DFT results

B3LYP-D4/C-PCM run on the aqueous cleavage of the Si-Si bond of SiH2(OH)-SiH2CH3 (a cluster model of carbon-doped silicon) by HF, 3 further explicit waters, etchant at 1 mol/L, associative path (remark: this method missed its lab check) finished: increase in Gibbs energy at 25 °C across the pair of points setting the barrier in ωB97M-V = 123.2 kJ mol⁻¹